Calculated properties

Crystal  System  Theory  Remark  Transition level above valence band of Si (+1/0) [eV]  Transition level below conduction band of Si (+1/0) [eV]  Transition level above valence band of amorphous SiO2 (+1/0) [eV]  Transition level below conduction band of amorphous SiO2 (+1/0) [eV]  Transition level above valence band of Si (0/-1) [eV]  Transition level below conduction band of Si (0/-1) [eV]
a Si dangling bond (backed by three O) near the interface of SiO2 on Si(001) under 1.5% biaxial compression  3.3 Å into the amorphous SiO2 from interface 2  HSE06  one site in one model; one charge is only metastable; this method missed its lab check  -0.01  0.96  3.98  3.49  1.40  -0.45